DFT results

compound & space group & case & functional & result \\
\hline
FePt2Ni & P4/mmm & -2.25% uniaxial strain along [001], other dimensions held & OFR2 & N(E) within ~0.2 eV of EF 0.776 states/eV per atom; avg. Fermi velocity vF 3.659 10⁵ m/s; spin polarisation near the Fermi level -54.58 %; largest atomic spin magnetic moment 3.167 μ_B; E_strain 7.041 meV/atom; uniaxial stress σ (positive in tension) -7.406 GPa \\
Y2PdCuAl4 & Amm2 & - & N12 & N(E) within ~0.2 eV of EF 0.310 states/eV per atom \\
NbMn4Pb & F-43m & - & HSE06 & N(E) within ~0.2 eV of EF 0.511 states/eV per atom; spin polarisation near the Fermi level -38.69 %; largest atomic spin magnetic moment 4.149 μ_B \\
platinum digermanide & Pnnm & - & MS-B86bl & N(E) within ~0.2 eV of EF 0.347 states/eV per atom \\
Nb2H & C2/m & - & HSEsol & N(E) within ~0.2 eV of EF 0.420 states/eV per atom; avg. Fermi velocity vF 6.423 10⁵ m/s \\
NiPd & R-3m & on the lattice of NiCu & PBEsol & N(E) within ~0.2 eV of EF 1.427 states/eV per atom; avg. Fermi velocity vF 3.077 10⁵ m/s; spin polarisation near the Fermi level -58.66 %; largest atomic spin magnetic moment 0.737 μ_B \\
Ti2MoB6 & P6/mmm & - & r2SCAN & N(E) within ~0.2 eV of EF 0.329 states/eV per atom \\
MoIr & P4/mmm & - & LDA & N(E) within ~0.2 eV of EF 0.520 states/eV per atom; avg. Fermi velocity vF 7.361 10⁵ m/s; direction-averaged ωp 7.713 eV; unscreened plasma energy in the basal plane 7.950 eV; bare c-axis plasma frequency ωp,c 7.215 eV; ⟨ρλ⟩ (orientational average) 7.209 10⁻¹⁶ Ω m² \\